Computed values

## lone cobalt adatom on a pseudomorphic Ag monolayer film on Mo(110)
RPBE results
remark: the same calculation in r2SCAN+rVV10 missed its lab check on metal adatoms; the clean slab's structure differs between functionals; the added element's arrangement is assumed
adsorption energy from the free atom (negative if bound): -2.137 eV

## a-SiO2 with a surface OH coverage of 4.1 per nm², reaction imidazole → N2C3H3* + H* (by N-H scission, opening one of the surface's Si-O bonds), lateral cell area: 1.45 nm²
r2SCAN+rVV10 results
remark: this method missed its lab check on barriers; one patch of a glass that a learned potential made; the slab has a lower form
activation barrier (from the adsorbed state): 2.27 eV
transition-state energy (relative to the separated reactants): 0.98 eV

## cubic BAs (F-43m), Si on B's site
HSE06 results
remark: a further charge may be stable; this method missed its lab check
highest stable charge: 1 e
lowest stable charge: 0.00 e

## gas-phase reaction Ge(iBu)Cl3 → GeHCl3 + Me2C=CH2
CCSD(T)//PBE0-D3(BJ) results
remark: not checked against measurements
reaction enthalpy at 298 K: 124.4 kJ/mol

## the gas-phase dissociative electron attachment e⁻ + CoMe(CO) → CoMe⁻ + CO
B2GP-PLYP-D3(BJ)//ωB97X-D3(BJ) results
remark: not checked against measurements; a ground state's spin is unsure
thermochemical threshold energy at 0 K: 1.54 eV

## substitutional Al on the Ru site at the RuAl(110)/Ti(0001) coincidence interface, area per antisite 1.26 nm², commensurate at 10:18 surface cells, twist angle of 5.3°, in-plane strains of -2.2% and -4.2% in Ti
PBEsol results
remark: the same calculation in r2SCAN missed its lab check; an idealized interface, with no sites tried inside the Ti; a lower structure may exist; a lower, rearranged form isn't counted; the conductor would break within itself first
Rice-Wang change in the work of separation per antisite atom (negative if embrittling) (antisite atom on the RuAl fracture surface): -1.33 eV

## cleavage of the Si–O bond by aqueous H2F3⁻ in the SiF3-OSi(OH)3 cluster model of SiO2, associative attack at 1 molar etchant, with 3 more water molecules included explicitly
LC-ωPBE-D3(BJ)/SMD//B3LYP-D4 results
remark: this method missed its lab check; in ωB97M-V/SMD it lies below a neighboring minimum, so is no barrier from that side
Gibbs energy of the third transition state relative to the separated reactants (H transfer, 25 °C): -23.1 kJ/mol

## gas-phase reaction HfCl(OH)3 → HfCl(OH)2 + OH
ωB97M-V//PBE0-D3(BJ) results
remark: not checked against measurements
bond dissociation enthalpy at 298 K: 544.6 kJ/mol
Gibbs energy of reaction at 298 K and 1 bar: 500 kJ/mol
Gibbs energy of reaction at 500 K and 1 bar: 471 kJ/mol
Gibbs energy of reaction at 700 K and 1 bar: 443 kJ/mol

## non-crystalline In–Ga–Zn oxide with [In]:[Ga]:[Zn] = 1:3:6, O vacancy (charge +1; the missing O was bonded to 1 Ga and 3 Zn; nearest metals Zn at 2.1 Å, Zn at 2.2 Å, Zn at 2.5 Å, Ga at 2.5 Å and Ga at 3.1 Å)
LAK on r2SCAN geometries results
remark: not checked against measurements; a learned potential made the glass; this form is never the stable one in HSE06
standard deviation of the whole ESR pattern from In, Ga and H hyperfine splittings: 48.1 mT
standard deviation of the whole ESR pattern from In, Ga and H hyperfine splittings (without the nucleus that adds most): 27.0 mT
participation ratio of the spin (as a share of a cell of about 150 atoms): 0.054

## baddeleyite (zirconium dioxide), fluorine–hydrogen complex (F_i–H_i), charge 0, atom: O with 1 H at 0.97 Å, 3 Zr at 2.21 to 2.37 Å, 1 F at 2.27 Å and 2 O at 2.51 to 2.69 Å, 1.0 Å from the defect
PBEsol ΔSCF on r2SCAN geometries results
remark: such values missed their lab check
core-level O 1s binding-energy shift (relative to the same site in the perfect crystal): 1.71 eV
core-level O 1s binding-energy shift (relative to the mean over O's sites in the perfect crystal): 1.49 eV

## non-crystalline In–Ga–Zn oxide with [In]:[Ga]:[Zn] = 4:2:3, Ga atom (with a share of the trapped electrons; neighbours O at 1.89, 1.92 and 1.92 Å; nearest metal Zn at 2.53 Å; 1.62 Å from the defect) at an O vacancy (charge 0; the missing O was bonded to 1 In, 1 Ga and 1 Zn; nearest metals Ga at 1.6 Å, Zn at 1.7 Å, In at 2.3 Å, In at 3.0 Å and Zn at 3.1 Å)
HSE06 on r2SCAN geometries results
remark: such values missed their lab check; a learned potential made the glass
quadrupole coupling C_Q of ⁷¹Ga: -17.9 MHz
field-gradient asymmetry η: 0.73

## the reaction CH3C(O)CHCHCHC* + O* → CH3C(O)CHCCHC* + OH* on Ru(0001)
RPBE//rev-vdW-DF2 results
activation barrier from the separately adsorbed reactants: 1.62 eV

## bare CoSi2(111), ending in a Si-Co-Si trilayer, surface Co atom (bonded to 2 H and 7 Si; 0.3 Å below the adsorbate-free surface's top heavy atom) beside reacted H2 (split into 2 × H (on Co and Si)), coverage 0.91 per nm²
RPBE ΔSCF on r2SCAN+rVV10 geometries results
remark: its lab check passed, but had no case like this; its calibration, in a metal, may not carry over; other products may be lower
core-level Co 2p3/2 binding energy (from the Fermi level, calibrated to one measured line): 778.68 eV

## Ga-N bond breaking by acid hydrolysis (H3O⁺, aqueous) in the Ga(OH)2(H2O)-NH2 cluster model of GaN, hydrolytic pathway, 1 M etchant, 3 added explicit waters
ωB97M-V/SMD//B3LYP-D4 results
remark: this method missed its lab check; includes the metal's uptake of water; the metal may hold too few waters
electronic energy of the reactant complex relative to the separated reactants: -78.4 kJ/mol
electronic energy of the transition state relative to the separated reactants (Ga-N breaks and H transfer): -28.2 kJ/mol
electronic energy of the product complex relative to the separated reactants: -82.1 kJ/mol

## theta-aluminum oxide (#12), oxygen vacancy defect, charge +1, spin 1/2, on the O site with 3 Al at a mean 1.83 Å, about Cs symmetry, nucleus: Al with 5 O at 1.84 to 1.97 Å, 3.43 Å from the atom with the most spin, mean of 2 alike
r2SCAN on HSE06 geometries results
remark: this charge is never the stable one; the isotropic part lacks core polarization
isotropic ²⁷Al hyperfine coupling a: 45.4 MHz
axial ²⁷Al hyperfine coupling b (A∥ = a + 2b): 5.79 MHz

## A-type lanthana, chlorine-for-oxygen substitution, substitutional 1a site bonded to 6 La and 6 O, mean bond length at the site 2.94 Å, atoms exchanged with the pure elemental phases
HSE06 results
remark: not checked against measurements
formation energy with Fermi level at valence band top (charge 0): 3.34 eV